According to r2SCAN+rVV10//rev-vdW-DF2, the reaction Al(dmap)Cl* → AlCl* + dmap* on Al-terminated NiAl(100) (dmap: 1-dimethylamino-2-propoxide) (remark: this method puts whole depositions too far uphill) has a Δ$_{r}$E for separately adsorbed species of -0.15 eV. According to r2SCAN+rVV10//rev-vdW-DF2, the surface reaction CCCHCCF$_{2}$* → CCCHCCF* + F* over θ-CuAl$_{2}$(101) (Al/Cu termination) (remark: not checked against measurements) has a Δ$_{r}$E for separately adsorbed species of -1.61 eV. At the r2SCAN+rVV10 level, the reaction OH* + H2S → SH* + H2O (surface group's replacement) on wurtzite ZnO(0001) with a bridging hydroxyl coverage of 5.6 OH/nm² (1.08 nm² cell) (remark: not checked against measurements; other bonds change too; the polar slab has an unscreened field; the product isn't quite the equation's) shows a ΔE$_{rxn}$ from the separated reactants to the separated products of -0.80 eV and an E$_{des}$ (product) of 0.99 eV. According to RPBE//rev-vdW-DF2, the bond-breaking step CH$_{2}$CCH* → CH$_{2}$C* + CH* on the Mo/Si-terminated (110) slab of tetragonal MoSi$_{2}$ (remark: not checked against measurements) has a Δ$_{r}$E for separately adsorbed species of -0.81 eV.